Relaxed structures from a DFT study of interstitial H near the interface of HfO2/SiO2 on Si(110)

They can include metastable forms and reference structures, such as a clean host or a free molecule. Learned potentials proposed many of the starting structures, and made any amorphous part.

A periodic cell (H9Hf68O260Si244, charge -1), relaxed in HSE06:
581
Lattice="10.8885 11.549 0 -10.8885 11.549 0 -0.6497 0.8591 35.8661" pbc="T T T"
Si 2.41 5.849 0.175
Si 2.408 17.396 0.185
Si -2.864 5.989 0.291
Si 1.182 7.901 0.329
Si -4.17 7.964 0.267
Si 6.724 7.963 0.265
Si -8.336 9.851 0.255
Si 2.553 9.852 0.255
Si -2.976 10.026 0.34
Si 7.912 10.027 0.337
Si -2.859 17.534 0.298
Si 1.182 19.448 0.329
Si -4.116 15.499 0.363
Si 6.77 15.5 0.362
Si 1.122 3.93 0.515
Si -4.379 11.917 0.523
Si 6.505 11.917 0.522
Si -2.773 13.587 0.528
Si 8.111 13.585 0.522
Si -8.289 13.674 0.469
Si 2.596 13.674 0.477
Si 1.121 15.482 0.548
Si -9.647 11.765 0.563
Si 1.241 11.763 0.568
Si 3.939 5.953 2.077
Si 3.936 17.5 2.088
Si -5.575 7.896 2.188
Si 5.318 7.896 2.182
Si -6.993 9.786 2.226
Si 3.897 9.784 2.224
Si -1.545 5.968 2.276
Si -0.16 7.904 2.287
Si -1.551 9.84 2.268
Si -5.528 15.605 2.276
Si 5.359 15.604 2.28
Si -1.541 17.516 2.284
Si -0.159 19.455 2.29
Si -1.549 21.392 2.265
Si -1.442 2.085 2.417
Si -0.187 4.043 2.412
Si -5.699 11.741 2.397
Si 5.187 11.74 2.397
Si -1.439 13.635 2.426
Si -6.946 13.713 2.376
Si 3.94 13.714 2.382
Si -0.112 0.159 2.452
Si -0.114 11.706 2.456
Si -0.184 15.593 2.452
Si 2.603 5.975 4.099
Si 2.601 17.524 4.116
Si -2.874 5.983 4.209
Si -4.263 7.88 4.164
Si 1.198 7.876 4.207
Si 6.63 7.882 4.157
Si -8.312 9.782 4.199
Si -2.884 9.794 4.207
Si 2.576 9.778 4.195
Si 8.006 9.797 4.204
Si -4.236 11.719 4.234
Si 6.648 11.72 4.232
Si -4.218 15.608 4.225
Si 6.669 15.607 4.228
Si -2.871 17.532 4.213
Si 1.2 19.428 4.211
Si 1.218 4.077 4.259
Si -9.63 11.722 4.303
Si 1.257 11.719 4.307
Si -8.336 13.694 4.26
Si -2.895 13.655 4.258
Si 2.55 13.693 4.269
Si 7.992 13.653 4.253
Si 1.218 15.625 4.308
Si -1.522 5.97 6.132
Si 3.929 5.967 6.076
Si -5.602 7.878 6.098
Si -0.14 7.875 6.144
Si 5.293 7.878 6.087
Si -6.944 9.799 6.124
Si -1.518 9.792 6.137
Si 3.944 9.797 6.119
Si -5.596 11.732 6.136
Si 5.286 11.732 6.134
Si -6.941 13.667 6.147
Si -5.593 15.597 6.128
Si 5.295 15.596 6.135
Si -1.517 17.523 6.138
Si 3.925 17.513 6.093
Si -0.137 19.429 6.15
Si -1.515 21.348 6.133
Si -1.512 2.113 6.167
Si -0.156 4.051 6.154
Si -0.158 11.726 6.159
Si 10.736 11.728 6.158
Si -1.51 13.663 6.175
Si 3.943 13.671 6.154
Si -0.155 15.603 6.218
Si 1.225 4.03 8.044
Si 2.59 5.947 8.036
Si -2.896 5.973 8.036
Si -4.272 7.874 8.027
Si 6.628 7.881 8.016
Si 7.99 9.799 8.048
Si -9.646 11.726 8.028
Si -4.239 11.732 8.05
Si 1.237 11.728 8.026
Si 6.64 11.738 8.045
Si -2.89 17.518 8.037
Si 1.236 7.883 8.052
Si -8.286 9.805 8.067
Si -2.9 9.789 8.054
Si 2.588 9.803 8.052
Si -8.299 13.662 8.062
Si -2.878 13.664 8.098
Si 2.582 13.667 8.071
Si 8.01 13.661 8.095
Si -4.24 15.585 8.053
Si 1.221 15.587 8.137
Si 6.648 15.585 8.059
Si 2.592 17.5 8.064
Si 1.244 19.438 8.058
Si -0.142 4.066 9.933
Si -1.471 5.978 9.89
Si 5.256 7.87 9.926
Si -0.183 11.711 9.862
Si 5.265 11.733 9.949
Si -1.463 17.535 9.898
Si -0.175 23.271 9.866
Si -1.472 2.117 9.995
Si 3.929 5.921 10
Si -5.606 7.857 9.972
Si -0.127 7.893 9.961
Si -6.952 9.798 10.032
Si -1.522 9.793 9.964
Si 3.914 9.807 10.012
Si -5.605 11.732 9.955
Si -6.981 13.659 10.018
Si -1.472 13.656 10.006
Si 3.905 13.674 10.017
Si -5.576 15.558 9.988
Si 5.326 15.563 10.009
Si 3.931 17.464 10.028
Si -0.126 19.454 9.962
Si -1.521 21.355 9.959
Si -0.152 15.607 10.066
Si 1.129 11.716 11.747
Si -4.131 7.816 11.798
Si 6.695 7.858 11.765
Si -9.747 11.736 11.752
Si -4.204 11.74 11.826
Si 6.673 11.757 11.807
Si -8.516 13.742 11.827
Si 2.379 13.7 11.847
Si -4.025 15.554 11.783
Si 6.889 15.557 11.798
Si -2.798 17.533 11.781
Si -2.704 5.945 11.852
Si 2.536 5.905 11.922
Si 1.25 7.846 11.874
Si -2.844 9.792 11.923
Si 2.519 9.823 11.946
Si 8.018 9.804 11.898
Si 1.252 19.407 11.875
Si 0.991 4.068 11.959
Si -8.36 9.838 11.957
Si -2.777 13.586 11.964
Si 8.118 13.581 11.969
Si 2.554 17.477 11.98
Si 1.042 15.603 12.12
Si -5.498 15.646 13.513
Si 5.395 15.636 13.516
Si -5.728 11.973 13.565
Si 5.166 11.96 13.568
Si -7.041 13.888 13.591
Si 3.858 13.877 13.586
Si -5.487 7.991 13.675
Si 5.364 7.985 13.662
Si -6.778 9.91 13.725
Si 4.092 9.909 13.719
Si -0.14 11.664 13.689
Si -0.154 23.215 13.679
Si -1.439 5.797 13.832
Si 4.053 5.975 13.753
Si -0.078 7.71 13.785
Si -1.391 9.628 13.82
Si -1.604 17.517 13.783
Si 4.088 17.538 13.786
Si -0.095 19.321 13.767
Si -1.429 21.209 13.793
Si -1.653 1.882 14.087
Si -1.662 13.416 14.092
Si -0.447 15.513 14.132
Si -0.125 3.76 14.209
H 1.076 2.855 14.342
O -9.69 11.727 14.676
O 1.215 11.821 14.67
H -4.989 12.209 14.808
H 5.912 12.196 14.805
H -2.464 6.097 14.885
H -2.595 17.726 14.875
O -4.548 8.321 14.983
O 6.321 8.328 14.957
O 3.311 14.312 15.115
O 0.825 7.806 15.198
O -7.491 14.28 15.161
O -5.212 15.544 15.182
O 5.644 15.495 15.188
O 0.792 19.396 15.183
O -2.17 20.876 15.24
O 3.51 5.444 15.252
O -2.145 9.321 15.264
O 3.835 9.709 15.348
O 3.516 17.007 15.274
O -7.027 9.727 15.356
O -2.637 13.012 15.391
O 8.244 13 15.38
O 0.225 15.765 15.649
O 0.208 4.378 15.762
Si -6.734 15.582 15.834
Si 4.121 15.568 15.827
Si -3.613 9.221 15.932
Si 7.253 9.225 15.916
O -4.034 10.783 16.118
O 6.838 10.784 16.132
Si 1.236 11.516 16.242
Si -9.678 11.518 16.259
O 0.407 10.142 16.418
O 0.367 21.706 16.505
Si 0.907 8.611 16.578
Si -3.269 12.131 16.619
Si 7.621 12.134 16.613
Si 0.891 20.176 16.581
Si -7.463 9.908 16.875
Si 3.43 9.9 16.875
O -8.227 11.335 16.935
O 2.683 11.337 16.924
O -10.381 12.74 16.986
O 0.507 12.694 17.008
O 2.409 8.671 17.182
Si -0.159 16.035 17.183
O 2.404 20.221 17.154
Si -0.153 4.546 17.277
O 7.182 8.483 17.338
O -1.515 16.916 17.348
O -1.504 5.423 17.445
O -3.692 8.5 17.365
O -6.806 15.512 17.432
O 4.054 15.464 17.419
O -4.35 12.97 17.517
O 6.555 12.982 17.526
O -2.102 11.662 17.645
O 8.79 11.654 17.636
O -0.046 8.018 17.718
O -0.038 19.518 17.698
O -0.489 14.701 18.026
O 1.024 16.785 17.997
O -0.486 3.187 18.092
O 1.048 5.275 18.093
O -6.388 9.911 18.089
O 4.511 9.914 18.082
Si 0.474 1.945 18.388
Si 0.477 13.478 18.391
O -3.851 17.438 18.646
O -3.849 5.913 18.697
Si -2.263 17.301 18.702
Si -2.262 5.79 18.78
O -8.96 13.884 19.005
O 1.931 13.872 19.001
Si -4.379 13.366 19.094
Si 6.532 13.369 19.104
O -1.916 7.364 19.221
Hf -4.045 7.967 19.19
O -1.92 18.876 19.156
Hf -4.04 19.496 19.167
Si -0.414 19.531 19.244
Si -0.408 8.021 19.266
O -3.592 14.731 19.334
Hf -7.253 15.286 19.329
Hf 3.655 15.268 19.331
O 7.305 14.74 19.362
Hf 9.133 11.133 19.479
Hf -1.768 11.155 19.497
O -0.089 1.002 19.622
Si -6.676 9.491 19.646
Si 4.221 9.498 19.641
O -0.102 12.57 19.639
Si 1.224 17.066 19.599
Si 1.242 5.576 19.68
O -6.127 7.916 19.674
O 4.768 7.923 19.667
O -5.89 13.624 19.732
O 5.021 13.615 19.75
O 2.81 17.104 19.817
O 2.833 5.607 19.897
O 7.72 9.631 19.87
O -3.172 9.651 19.889
O -0.514 9.466 19.987
O -3.631 12.186 19.968
O 7.282 12.18 19.965
O 0.559 18.5 20.009
O -0.512 20.975 19.968
O 0.578 7.02 20.054
O -8.162 9.806 20.135
O 2.736 9.814 20.134
O -1.905 16.541 20.087
O -1.91 5.016 20.154
O 0.557 15.894 20.484
O -5.882 16.33 20.502
O 5.004 16.346 20.513
O 0.571 4.402 20.553
O -5.654 10.139 20.714
O 5.24 10.154 20.705
Hf -3.907 16.113 20.719
Hf -3.911 4.566 20.751
O -4.206 6.742 21.043
O -4.21 18.277 21.011
Hf -9.284 13.023 21.06
Hf 1.604 13.029 21.067
O -7.896 14.508 21.122
O 3 14.503 21.121
Hf 4.459 6.643 21.399
Hf 4.486 18.207 21.427
O -1.862 11.311 21.539
O 9.038 11.292 21.524
Hf -3.981 10.782 21.593
Hf 6.915 10.778 21.581
O -7.722 12.04 21.782
O 3.164 12.042 21.796
Hf -0.808 16.226 21.925
Hf -0.812 4.686 21.978
O 3.078 7.979 22.032
O -10.172 11.209 21.989
O 0.714 11.217 21.994
Hf -6.305 13.662 21.959
Hf 4.585 13.655 21.971
O 3.085 19.529 22.034
O -1.355 7.466 22.143
Hf -8.415 10.009 22.14
Hf 2.476 10.01 22.14
O -4.506 14.617 22.058
O 6.38 14.618 22.079
O -1.362 19.005 22.105
Hf -0.907 9.452 22.245
Hf -0.909 20.987 22.23
O -2.831 16.588 22.519
O -2.841 5.041 22.562
O -3.112 9.232 22.603
O 7.776 9.223 22.588
O -5.244 12.017 22.626
O 5.653 12.011 22.626
O -1.449 2.897 22.734
O -1.452 14.449 22.708
O 1.005 2.161 22.819
O 3.384 5.593 22.803
Hf -3.172 7.143 22.833
O 1.005 13.72 22.822
O 3.39 17.14 22.797
Hf -3.178 18.682 22.807
O 0.936 20.339 22.94
O 0.501 5.575 23.042
O 0.939 8.803 22.955
O 0.51 17.112 22.985
O -5.3 7.407 23.125
O 5.59 7.402 23.104
Hf -0.761 12.446 23.237
Hf 10.131 12.433 23.237
Hf 1.774 7.001 23.467
Hf 1.772 18.537 23.45
O -7.139 14.446 23.712
O 3.75 14.449 23.717
O -7.12 10.032 23.764
O 3.776 10.027 23.759
Hf -3.325 14.467 23.752
Hf 7.565 14.459 23.767
O -1.104 10.514 23.902
O -2.668 12.542 23.885
O 8.224 12.528 23.885
O -1.104 22.048 23.892
O -4.92 16.235 24.455
O 5.962 16.232 24.475
Hf -6.886 16.389 24.527
Hf 4 16.393 24.531
Hf -6.034 8.504 24.631
Hf 4.869 8.496 24.617
O -4.627 10.134 24.641
O 6.268 10.128 24.64
Hf -5.934 11.69 24.574
Hf 4.956 11.68 24.573
Hf -8.988 13.851 24.73
Hf 1.901 13.853 24.732
O -2.573 6.723 24.774
O 3.321 7.125 24.848
O -4.844 13.426 24.812
O 6.046 13.417 24.816
O -2.57 18.269 24.751
O 3.315 18.668 24.843
O -10.696 12.704 25.008
O 0.187 12.715 25.01
O 2.083 4.28 25.269
O -7.77 12.336 25.257
O 3.118 12.334 25.254
O 2.08 15.832 25.268
O 0.682 6.823 25.385
Hf -2.629 10.546 25.41
Hf 8.265 10.545 25.408
O 0.676 18.356 25.362
O -2.953 3.522 25.666
O -2.949 15.075 25.652
Hf -3.757 5.45 26.03
O -5.039 7.092 26.012
O -1.228 9.201 25.99
Hf -3.754 17 26.014
O -5.034 18.641 26.001
O -1.224 20.746 25.989
Hf -1.105 7.331 26.131
Hf -1.105 18.875 26.115
O -2 12.028 26.472
O 8.898 12.024 26.471
O -6.404 9.233 26.604
O 4.489 9.232 26.595
O -5.659 11.808 26.638
O 5.224 11.808 26.636
O 3.89 5.415 26.653
O 3.885 16.965 26.658
Hf 1.751 5.679 26.803
Hf -4.45 13.899 26.75
Hf 6.429 13.898 26.756
Hf 1.745 17.233 26.802
O -9.294 13.609 26.886
O 1.594 13.609 26.886
Hf -10.989 12.08 27.05
Hf -0.106 12.082 27.047
O -3.542 9.877 27.088
O 7.349 9.881 27.087
O -6.483 14.117 27.215
O 4.399 14.118 27.216
O -2.316 6.137 27.341
O -2.315 17.687 27.328
O -9.16 10.841 27.377
O 1.724 10.843 27.373
Hf -7.647 12.359 27.413
Hf 3.238 12.357 27.41
O -4.661 15.825 27.416
O 6.223 15.824 27.431
Hf -6.444 7.341 27.468
Hf 4.444 7.344 27.457
O 0.14 4.692 27.578
O 2.431 7.542 27.616
O 0.136 16.234 27.573
O 2.43 19.095 27.609
Hf -5.194 10.215 27.919
Hf 5.694 10.216 27.913
O -0.151 7.441 28
O -0.141 18.977 27.982
Hf 1.111 9.047 28.274
Hf 1.11 20.594 28.273
Hf -6.493 15.744 28.428
Hf 4.387 15.743 28.433
O -0.428 1.771 28.48
O 2.455 4.562 28.475
O -0.501 10.467 28.484
O 6.831 13.147 28.508
O -4.057 13.163 28.511
O -0.432 13.32 28.478
O 2.448 16.115 28.476
O -0.499 22.013 28.486
Hf 1.032 3.057 28.701
Hf 1.031 14.605 28.7
O -5.558 8.51 28.941
O 5.326 8.511 28.934
Hf -1.124 5.688 28.991
O -6.611 11.446 29.018
O 4.273 11.444 29.016
Hf -1.126 17.233 28.98
O -5.992 17.622 29.029
O 4.889 17.62 29.039
O -8.264 13.392 29.269
O 2.625 13.394 29.268
O -2.638 4.635 29.742
O -2.834 11.296 29.697
O 8.062 11.294 29.708
O -2.637 16.179 29.734
Si -1.363 10.656 29.853
Si -1.354 22.208 29.859
Si -3.576 12.707 29.971
Si 7.313 12.702 29.971
O 0.186 4.348 30.137
O 1.747 8.974 30.075
O 0.186 15.898 30.135
O 1.746 20.51 30.074
O -6.208 14.853 30.323
O 4.679 14.851 30.327
O -1.634 9.19 30.374
O -1.614 20.745 30.392
Hf -5.532 7.234 30.641
Hf 5.358 7.237 30.632
Hf -6.789 12.699 30.593
Hf 4.098 12.696 30.59
O -2.558 13.751 30.634
O 8.327 13.753 30.631
O -1.168 18.301 30.646
O -1.167 6.752 30.659
O -0.447 11.504 30.871
O -4.865 12.464 30.903
O 6.023 12.46 30.902
O -0.434 23.062 30.867
O -3.67 7.591 31.027
O -3.667 19.149 31.012
Si -2.72 3.75 31.079
Si -2.717 15.299 31.076
Si -2.107 7.92 31.221
Si -2.104 19.467 31.218
O -6.899 8.402 31.389
O 3.992 8.405 31.384
Si 2.399 8.497 31.493
Si 2.396 20.041 31.496
O 0.429 13.875 31.646
O 0.435 2.33 31.655
Si 0.051 3.909 31.709
Si 0.051 15.456 31.705
Si -5.693 15.605 31.719
Si 5.192 15.602 31.724
O -6.044 17.153 31.704
O 4.842 17.15 31.711
O 1.797 7.052 31.902
O -4.098 15.459 31.885
O 6.788 15.455 31.89
O 1.797 18.597 31.913
O -1.5 4.086 32.115
O -7.588 11.78 32.129
O 3.299 11.78 32.128
Si -11.094 12.459 32.138
Si -0.211 12.457 32.135
O -1.498 15.638 32.112
O 1.105 4.674 32.658
O 1.994 9.521 32.66
O 1.108 16.215 32.658
O 1.99 21.071 32.657
O -1.916 8.329 32.774
O -6.455 14.664 32.821
O 4.427 14.663 32.825
O -1.921 19.857 32.776
O -1.595 12.66 32.937
O 9.294 12.657 32.934
Si -8.6 11.03 33.142
Si 2.288 11.031 33.141
O -10.012 11.8 33.119
O 0.874 11.799 33.113
Si 1.293 6.21 33.174
Si 1.294 17.749 33.181
O -0.174 6.635 33.663
O -0.175 18.17 33.668
Si -1.308 7.677 34.096
Si -1.307 19.215 34.099
O 2.28 6.424 34.461
Si -1.916 12.692 34.512
Si 8.97 12.693 34.509
Si -6.517 14.607 34.451
Si 4.364 14.607 34.454
O 2.277 17.961 34.472
O -8.134 10.926 34.702
O 2.752 10.931 34.701
O -2.457 6.874 34.896
H -5.719 8.794 34.941
H 5.18 8.786 34.935
O -2.705 11.325 34.898
O 8.183 11.326 34.896
O -2.729 14.033 34.934
O 8.154 14.033 34.927
O -8.057 14.608 34.932
O 2.824 14.612 34.938
O -2.452 18.414 34.905
O -0.628 8.827 35.008
O -5.831 13.239 34.998
O 5.048 13.238 34.999
O -5.756 15.953 34.957
O 5.127 15.953 34.959
O -0.625 20.368 35.006
O -0.503 1.242 35.239
H -0.448 4.612 35.225
O -0.5 12.785 35.24
H -0.47 16.167 35.274
